Calculated properties

LAK with a full core hole on r2SCAN geometries run on a-InGaZnO4 model prepared by cooling at 270 K/ps, O atom (neighbours Ga at 1.83 Å (which has 4 O), Ga at 1.86 Å (3 O), Zn at 1.97 Å (4 O); 3.02 Å from the defect) at an O vacancy (charge 0; the missing O was bonded to 1 In, 1 Ga and 1 Zn; nearest metals Zn at 1.3 Å, Ga at 2.0 Å, In at 2.4 Å, Ga at 3.2 Å and Ga at 3.5 Å), 1 eV smearing, energy calibration from the experimental ZnO peak position (remark: not checked against measurements; a learned potential made the glass) finished: peak cross-section of the O K-edge absorption (1st of 2 peaks) = 0.95 Mb, peak cross-section of the O K-edge absorption (2nd of 2 peaks) = 1.07 Mb